DFT results

| Compound | Symmetry | System | Functional | Remark | Result |
|---|---|---|---|---|---|
| Sn₄Te₃S | Pmn2₁ | - | HSE06 | - | ΔHf -0.3 eV atom⁻¹ |
| MnRuSn4 | I422 | (110) surface | r²SCAN | on the second side of (110), next to Ru | CH₄ dissociation barrier starting from the gas-phase molecule at the r2SCAN level 1.35 eV; r2SCAN TS energy for CH₄ dissociation relative to the gas-phase molecule and clean surface 1.35 eV |
| Ta4Nb2Fe7 | R-3m | - | r²SCAN | - | maximum atomic magnetic moment μ_max 2.71 μB; saturation magnetic polarisation Js 0.00 T; magnitude of the spin polarisation of the Fermi-level density of states 0.00 %; energy gain of the FM state over the most stable alternative spin configuration -15 meV per magnetic atom |
| Cs₈Hg₇TiH₈F₄₈ | Cm | - | HSE06 | - | theoretical energy gap 1.8 eV |
| NaBa₃TaO₆(123̄2) surface | R3̄c | - | r²SCAN | - | surface energy σ 0.9 J m-2 |
| IrCu₂(112̄) surface | C2/m | - | BEEF-vdW, on RPBE's structures | - | energy of adsorption Ead of hydrogen at the BEEF-vdW level -0.37 eV; adsorption energy ΔE_ads of CO calculated with the BEEF-vdW functional -1.97 eV; ΔE_H* − ΔE_CO* (BEEF-vdW) 1.60 eV |
| Cu56Si8N | F-43m | no spin | r²SCAN | - | average volume per atom 12 Å³ per atom |
| FePdSb6 | C2/m | - | r2SCAN+rVV10 | - | net spin moment 0.0 μB per atom |
| RhPd₂ | I4/mmm | neutral vacancy on the Pd sublattice, Pd-rich growth conditions | r²SCAN | - | E_form 1.6 eV |
| InAl₃P₄ | P4̄3m | - | r2SCANh | - | theoretical smallest valence-to-conduction band separation at the same k-point 2.52 eV; theoretical band-gap energy (incl. SOC) 2.48 eV; mass density 3.07 g/cm^3; ΔE vs. competing phases 12 meV atom⁻¹ |
| Heusler LuPd2In | Fm-3m | (331) surface | r²SCAN | - | E_vac − EF 4.0 eV |
| Mg₂ScCr₃S₈(0001) surface | R3̄m | - | r²SCAN | - | r²SCAN adsorption energy E_ads of molecularly adsorbed H₂ -0.25 eV |
| Mg6Cd2O | Fm-3m | - | r2SCAN+rVV10 | - | mass density 3.89 g/cm^3; ΔE vs. competing phases 150 meV atom⁻¹; E_coh 2.40 eV atom⁻¹; total DOS at the Fermi energy 0.37 per eV per atom |
| Cs₂GeI₄(001) surface | I4/mmm | - | r2SCAN+rVV10 | the crystal distorts in a learned potential | electron affinity (semilocal DFT) 3.16 eV; semi-local DFT ionization potential (IP) 4.10 eV |
| BaCu2Ga2 | C2/c | - | r²SCAN | - | energy cost of the most favourable interchange of two atoms of different species 0.39 eV |
| CaPdF6 | R-3 | - | PBE0 | - | theoretical energy gap 5.4 eV |
| geikielite (MgTiO₃) | R3̄ | - | the study of doping limits (r2SCAN, against HSE06's band edges) | - | p-type doping limit relative to the valence band maximum 2.06 eV; n-type doping limit below the CBM 0.32 eV |
| BaSn3O4 | P-62c | - | an optimally tuned hybrid (PBE-based) | - | tuned SR EXX fraction 37.2 %; WF spread Ω for the orbital used to tune the hybrid 2.27 Å² |
| Cu₆ZnGa₃ | P2₁/m | - | r²SCAN | - | B0 134 GPa |
| CrSnSbO₆ | P4₂nm | - | HSE06 | - | theoretical smallest valence-to-conduction band separation at the same k-point 3.84 eV; mass density 6.43 g/cm^3; ΔE vs. competing phases -10 meV atom⁻¹ |
| Pb₂Sn₂P₃ | R3̄m | - | r2SCAN+rVV10 | - | net spin moment 0.0 μB per atom |
| Fe₃Pd₄ | I4/mmm | - | r²SCAN | - | B0 179 GPa |
| YIn₇N₈ | Cm | - | r²SCAN | - | average volume per atom 16 Å³ per atom |
| Cu₂ZnSiTe₄(102) surface | I4̄ | - | r²SCAN | - | surface energy σ 0.4 J m-2 |
| V₂P | Pnma | - | r2SCAN+rVV10 | - | net spin moment 0.0 μB per atom |
| high-temperature BaGeO₃ | - | - | G0W0 from r2SCAN (with r2SCAN's spin-orbit coupling added) | - | theoretical G0W0+SOC direct band gap 6.50 eV; theoretical G₀W₀+SOC gap difference Eg(direct) − Eg(fundamental) 0.09 eV |
| In₃AsO₇ | C222₁ | - | G0W0 from r2SCAN (with r2SCAN's spin-orbit coupling added) | - | theoretical G0W0+SOC direct band gap 3.08 eV; theoretical G₀W₀+SOC gap difference Eg(direct) − Eg(fundamental) 0.27 eV |
| Mg₄HgSe₅ | P3m1 | - | r2SCAN+rVV10 | - | modulus of rigidity 15 GPa; Young's modulus of elasticity 42 GPa |
| TiGeO₃(0001) surface | R3̄ | against: CdTe | HSE06, as a correction to r2SCAN | - | ionization energy (HSE06) 5.75 eV; electron affinity (EA) from the HSE06 hybrid functional 3.70 eV |
| Na₄WO₅ | P1̄ | - | an optimally tuned hybrid with spin-orbit coupling | - | theoretical energy gap 6.1 eV |
| CrPd₅As | P4/mmm | - | r²SCAN | - | B0 160 GPa |
| Gd₄CCl₅ | C2/m | - | r²SCAN | - | mass density 5.59 g/cm^3; ΔE vs. competing phases 6 meV atom⁻¹; E_coh 4.97 eV atom⁻¹; total DOS at the Fermi energy 0.26 per eV per atom |